Calculated properties

Within HSE06 + SOC, electrons in Cd2Si2AsP3 in C2 is found to have a thermopower at 900 K for a doping level of 1e+18 cm⁻³ of -559 μV K⁻¹, a thermopower at 900 K for a doping level of 1e+19 cm⁻³ of -365 μV K⁻¹, a thermopower at 900 K for a doping level of 1e+20 cm⁻³ of -201 μV K⁻¹ and a thermopower at 900 K for a doping level of 1e+21 cm⁻³ of -95 μV K⁻¹.

Within HSE06 + SOC, electrons in berlinite (AlPO4) in P3121 is found to have a thermopower at 900 K for a doping level of 1e+18 cm⁻³ of -549 μV K⁻¹, a thermopower at 900 K for a doping level of 1e+19 cm⁻³ of -352 μV K⁻¹ and a thermopower at 900 K for a doping level of 1e+20 cm⁻³ of -167 μV K⁻¹.